Computed values

[r2SCAN meta-GGA] NASICON-type NaSn2(PO4)3 (R-3): volume = 13.2 Å³ per atom
[r2SCAN meta-GGA] TlLaSe2 (R-3m): volume = 32.4 Å³ per atom
[r2SCAN meta-GGA] NaNi2SbTe2 (P6_3/mmc): volume = 21.7 Å³ per atom
[r²SCAN+rVV10] Ag3In2(PO4)3 (C2/c): volume = 12.1 Å³ per atom